Calculated properties

Crystal & Symmetry & Case & Functional & Result \\
\hline
Nb₃CoBi & P2₁/m & - & DFT-PBEsol & θ_D from the mean sound velocity 301.4 K \\
SnGe6STe6 & Cm & neutral Te vacancy (site 5 of 6), 42-atom cell & optPBE-vdW & net magnetic moment of the simulation cell (spin only) 0.000 μ_B; highest spin moment of any atom 0.000 μ_B \\
Ag₂ZnSnS₃Te & P1 & substitutional P impurity at the Te site, substitution level 1/4 & r2SCAN+rVV10 & calculated HOMO-LUMO gap 0.000 eV \\
Pt₇Au₂ (0001) surface & P3̄1m & film 20.6 angstroms in thickness & DFT-PBEsol & D(E) averaged from about 0.2 eV below to about 0.2 eV above E_F 1.417 states/eV per atom \\